orthorhombic OsB2
functional: RPBE
E_form: -0.21 eV/atom